## ordered Zn0.5Cd0.5S0.25Se0.5Te0.25 in Cm
Stillinger-Weber (force field) results
transverse speed of sound in a polycrystal: 2.328 km/s
elastic Debye temperature: 262.4 K